Simulation summary

CCSD(T)//ωB97X-D3(BJ) predicts that homolytic cleavage of the Ni–S bond in gaseous NiS (remark: not checked against measurements; some of this molecule's thresholds have a large triples correction) has a dissociation energy at 0 K of 3.47 eV.